Calculated properties

Crystal	Space group	System	Theory	Remark	Result
Ti3C2O	C2/m, No. 12	neutral C-site vacancy (site 3 of 3), calculated in a cell of 36 atoms	HSE06	-	DOS within ~0.4 eV of EF 0.294 states/eV per atom
Y2Sc4Ge3O2	I4/mmm, No. 139	Si incorporated on the Ge sublattice (9-fold site), 16.7% Si-doped	TASK	-	DOS within ~0.4 eV of EF 0.460 states/eV per atom
ZrIn6	Fm-3m, No. 225	-	PBEsol	-	DOS within ~0.4 eV of EF 0.541 states/eV per atom
Y5Sb3	P63/mcm	Pb substituting for Sb, 1 in 12	optB88-vdW	-	DOS within ~0.4 eV of EF 0.802 states/eV per atom
RhPtNiAl3	P4mm, No. 99	-	HSE06	-	DOS within ~0.4 eV of EF 0.257 states/eV per atom
CaScS2	R-3m, No. 166	neutral Ca-site vacancy, calculated in a cell of 28 atoms	LDA	-	DOS within ~0.4 eV of EF 0.394 states/eV per atom
La3Ir2	R-3, No. 148	Sr incorporated on the La sublattice (10-fold site), 5.56% Sr-doped	r²SCAN	-	DOS within ~0.4 eV of EF 0.725 states/eV per atom
Y4As3Te	Pmmm	-	HSE12s	-	DOS within ~0.4 eV of EF 0.213 states/eV per atom
SrW4O12	Im-3m, No. 229	neutral O-site vacancy, calculated in a cell of 34 atoms	LDA	doubtful	DOS within ~0.4 eV of EF 0.225 states/eV per atom
D019 MoIr3	-	Au incorporated on the Ir sublattice, sublattice concentration 1/18	r2SCAN+rVV10	-	DOS within ~0.4 eV of EF 0.651 states/eV per atom
Ti4MoNi	P4/mmm, No. 123	-	HSEsol	-	DOS within ~0.4 eV of EF 0.984 states/eV per atom
Pd5Zn	P-62m, No. 189	neutral Zn-site vacancy, calculated in a cell of 36 atoms	r²SCAN	-	DOS within ~0.4 eV of EF 1.326 states/eV per atom
MnCo2Al	Fm-3m	Ni substituting for Co, 25% Ni	MGGAC	-	DOS within ~0.4 eV of EF 0.465 states/eV per atom; spin polarisation near the Fermi level 29.29 %; net μ_spin per cell 9.092 μ_B; largest on-site spin moment 3.242 μ_B
RuPt2CuAl2	P-4m2, No. 115	-	PBEsol	-	DOS within ~0.4 eV of EF 0.716 states/eV per atom
Sc6Ge2PS3	P-1, No. 2	-	LDA	-	DOS within ~0.4 eV of EF 0.274 states/eV per atom
AlB2-type VB2	-	Ta incorporated on the vanadium sublattice, sublattice concentration 1/8	r2SCAN+SOC	-	DOS within ~0.4 eV of EF 0.378 states/eV per atom
Pt6Ni5Al	C2/m	-	BEEF-vdW	-	DOS within ~0.4 eV of EF 1.240 states/eV per atom; spin polarisation near the Fermi level -37.07 %; largest on-site spin moment 0.643 μ_B
CaIrNiP2	I-4m2, No. 119	Te incorporated on the P sublattice, sublattice concentration 1/10	vdW-DF3-opt2	-	DOS within ~0.4 eV of EF 0.479 states/eV per atom
CoPtNi2	P4/mmm, No. 123	Fe incorporated on the Ni sublattice, 25% Fe-doped	MS1	doubtful: the cell isn't fully relaxed	DOS within ~0.4 eV of EF 0.558 states/eV per atom; spin polarisation near the Fermi level -49.00 %; net μ_spin per cell 10.67 μ_B; largest on-site spin moment 3.193 μ_B
Cu3SbS4	Pmn21	Ge substituting for S (site 3 of 3), 1 in 16	LDA	-	DOS within ~0.4 eV of EF 0.378 states/eV per atom
DyNi4Cd	F-43m	La substituting for Dy, 1 in 4	PBEsol	not the ground state; doubtful	DOS within ~0.4 eV of EF 1.473 states/eV per atom; spin polarisation near the Fermi level -47.30 %
MgLa2Ge2	P4/mbm, No. 127	-	MS2	-	DOS within ~0.4 eV of EF 0.376 states/eV per atom
MgScAu	P-62m, No. 189	Zn incorporated on the Au sublattice (next to 3 Mg and 6 Sc), sublattice concentration 1/9	r2SCAN+SOC	-	DOS within ~0.4 eV of EF 0.731 states/eV per atom
PtPdNi2Ge4	Pm, No. 6	Ga incorporated on the Pt sublattice, sublattice concentration 1/4	HSE06	-	DOS within ~0.4 eV of EF 0.260 states/eV per atom
Ti2TaC2N	P-3m1, No. 164	neutral Ta-site vacancy, calculated in a cell of 24 atoms	OFR2	-	DOS within ~0.4 eV of EF 0.215 states/eV per atom
NbV2S6	Cm, No. 8	-	r2SCAN+D3(BJ)	-	DOS within ~0.4 eV of EF 0.274 states/eV per atom; spin polarisation near the Fermi level -52.63 %; G_VRH 30.90 GPa; E_VRH 76.60 GPa; largest on-site spin moment 1.132 μ_B; Poisson's ratio from the Hill-averaged bulk and shear moduli 0.239
TaPd	P4/nmm, No. 129	-	r2SCAN+SOC	-	DOS within ~0.4 eV of EF 0.562 states/eV per atom
CuNi5Te8	I-4m2, No. 119	neutral interstitial N, calculated in a cell of 28 atoms	LDA	-	DOS within ~0.4 eV of EF 0.593 states/eV per atom
TiCu2Ge	P4/mmm, No. 123	Si incorporated on the Ge sublattice, 12.5% Si-doped	HISS	-	DOS within ~0.4 eV of EF 0.250 states/eV per atom
NbPtS3Se	Pm	-	HSE06+D3(BJ)	-	DOS within ~0.4 eV of EF 0.235 states/eV per atom
Mg4Pt5Al	P4/mmm	-	HISS	-	DOS within ~0.4 eV of EF 0.193 states/eV per atom
MgLa2YO	P4/mmm, No. 123	-	HSE06	-	DOS within ~0.4 eV of EF 0.689 states/eV per atom